alpha-cristobalite GeO2 (space group P41212), +2% biaxial strain in the (110) plane by r2SCAN meta-GGA => elastic strain energy 1.612 meV/atom, mean in-plane stress (negative in compression) 0.865 GPa
α′-Ag3In (space group Pm-3m), +1% uniaxial strain along [111] by HISS (remark: doubtful: the k-mesh, or the interpolation on it, may be too coarse) => elastic strain energy 0.774 meV/atom, uniaxial tensile stress (negative in compression) 1.315 GPa